Simulation summary

At the r2SCAN meta-GGA level, CaZrTi2O7 (space group C2/c) shows a mean Bader charge (Ca) of 1.61 e, a mean Bader charge (Zr) of 2.69 e, a mean Bader charge (Ti) of 2.34 e and a mean Bader charge (O) of -1.28 e. At the r2SCAN meta-GGA level, Rb2Ti3O7 (space group P21/m) shows a mean Bader charge (Rb) of 0.85 e, a mean Bader charge (Ti) of 2.30 e and a mean Bader charge (O) of -1.23 e. At the r²SCAN+rVV10 level, (NH4)3Ta2(NH)3Cl7 (space group Cmcm) shows a mean Bader charge (Ta) of 2.73 e, a mean Bader charge (N) of -1.28 e, a mean Bader charge (H) of 0.47 e and a mean Bader charge (Cl) of -0.69 e. At the r2SCAN meta-GGA level, Ag2Ru2O7 (space group Fd-3m) shows a mean Bader charge (Ag) of 1.02 e, a mean Bader charge (Ru) of 2.18 e and a mean Bader charge (O) of -0.91 e. According to r2SCAN meta-GGA, Ta2WMo2Si3 (space group Ibam) has a mean Bader charge (Ta) of 0.95 e, a mean Bader charge (W) of 0.05 e, a mean Bader charge (Mo) of 0.30 e and a mean Bader charge (Si) of -0.85 e. At the r2SCAN meta-GGA level, ScPt3 (space group P6_3/mmc) shows a mean Bader charge (Sc) of 1.72 e and a mean Bader charge (Pt) of -0.57 e. According to r2SCAN meta-GGA, Mg2ZnAl (space group Pmmm) has a mean Bader charge (Mg) of 1.49 e, a mean Bader charge (Zn) of -1.53 e and a mean Bader charge (Al) of -1.45 e. At the r2SCAN meta-GGA level, Sc5Bi (space group Cmmm) shows a mean Bader charge (Bi) of -2.05 e.